First-principles data

When an Ag_Ga center in ZnGaInO4 in P2/m (Ga and Zn ordered in rows, charge -2, atom: Zn with 5 O at 1.98 to 2.06 Å, 3.1 Å from the defect) is calculated with HSE06 ΔSCF on r2SCAN geometries (remark: such values missed their lab check, which had only other elements), the EB(Zn 2p) − EB(Zn 2p, perfect crystal) is -1.04 eV.